formula, case, method, remark, ¹⁷O quadrupolar coupling constant C_Q [MHz], EFG asymmetry parameter η
a-InZnO (In:Zn = 1:1), "O atom (bonded to 2 In and 2 Zn at 2.01 to 2.31 Å), quenched, defect-free, sample ID 3", r2SCAN, such values missed their lab check; a learned potential made the glass, -1.77, 0.68